Simulation summary

GGA-PBEsol predicts that randomly located fluorine interstitial defects (F_i) in tetragonal Al₂Cu in I4/mcm (2.9 for every 100 atomic sites of the perfect crystal) has a typical nearest-neighbour F–F separation of 4.98 Å, a typical dNN(F→Cu) of 3.23 Å, a typical dNN(F→Al) of 1.79 Å, a typical nearest-neighbour Cu–Cu separation of 2.44 Å, a typical dNN(Cu→Al) of 2.51 Å and a typical nearest-neighbour Al–Al separation of 2.72 Å.